{"compound": "tetragonal MgNi2Si2 (100) surface", "space_group": "#139", "system": "7.6 Å film", "method": "HSE06", "N(E) within ~0.2 eV of EF [states/eV per atom]": 0.391}
{"compound": "TiSiGe", "space_group": "Fdd2", "system": "(010) surface, 8.6 Å film", "method": "WC", "N(E) within ~0.2 eV of EF [states/eV per atom]": 0.722}
{"compound": "CoPd2", "space_group": "Immm", "method": "r²SCAN", "N(E) within ~0.2 eV of EF [states/eV per atom]": 0.626, "average Fermi velocity [10⁵ m/s]": 4.818, "electron spin polarization in an energy window around EF [%]": -60.55, "largest local spin magnetic moment μ_spin [Bohr magnetons]": 2.247}
{"compound": "monoclinic PtGeSb (001) surface", "space_group": "#14", "system": "11.7 Å film", "method": "HSE06", "N(E) within ~0.2 eV of EF [states/eV per atom]": 0.224}
{"compound": "tetragonal HfRhNiZn (100) surface", "space_group": "#119", "system": "6.0 Å film", "method": "r²SCAN", "N(E) within ~0.2 eV of EF [states/eV per atom]": 0.684}
{"compound": "hexagonal TiB2 (10-11) surface", "system": "12.1 Å film", "method": "BLYP", "N(E) within ~0.2 eV of EF [states/eV per atom]": 0.259}
{"compound": "tetragonal MgPt5Al2 (100) surface", "space_group": "#139", "system": "4.0 Å film", "method": "r²SCAN", "N(E) within ~0.2 eV of EF [states/eV per atom]": 0.406}
{"compound": "tetragonal MgTiAu4 (110) surface", "space_group": "#123", "system": "9.6 Å film", "method": "HSE06", "N(E) within ~0.2 eV of EF [states/eV per atom]": 0.455}
{"compound": "hexagonal Cr3N (11-20) surface", "space_group": "#182", "system": "9.2 Å film", "method": "HSE06", "N(E) within ~0.2 eV of EF [states/eV per atom]": 0.493}
{"compound": "trigonal TaMoAs2 (10-10) surface", "space_group": "#164", "system": "11.5 Å film", "method": "HSE06", "N(E) within ~0.2 eV of EF [states/eV per atom]": 0.384}
{"compound": "tetragonal Sc2Zn2Al", "space_group": "#127", "method": "AM05", "remark": "doubtful", "N(E) within ~0.2 eV of EF [states/eV per atom]": 0.649}
{"compound": "tetragonal U3Si (101) surface", "space_group": "#140", "system": "7.3 Å film", "method": "LDA", "N(E) within ~0.2 eV of EF [states/eV per atom]": 3.044}
{"compound": "hexagonal ZrTiGe", "space_group": "#189", "method": "PBEsol", "N(E) within ~0.2 eV of EF [states/eV per atom]": 0.638, "shear modulus (VRH average) [GPa]": 84.15, "polycrystalline Young's modulus (Hill) [GPa]": 210.9, "elastic stiffness constant C11 [GPa]": 256.5, "elastic stiffness constant C12 [GPa]": 78.31, "elastic stiffness constant C13 [GPa]": 105.2}
{"compound": "orthorhombic W2MoCo3", "space_group": "#25", "method": "LDA", "N(E) within ~0.2 eV of EF [states/eV per atom]": 1.161}
{"compound": "MgGa2", "space_group": "I4/mmm", "system": "(110) surface, 10.7 Å film", "method": "r²SCAN+SOC", "N(E) within ~0.2 eV of EF [states/eV per atom]": 0.391}
{"compound": "tetragonal CrTiZrN3", "space_group": "#107", "method": "LDA", "N(E) within ~0.2 eV of EF [states/eV per atom]": 0.396, "electron spin polarization in an energy window around EF [%]": 2.08, "largest local spin magnetic moment μ_spin [Bohr magnetons]": 2.324}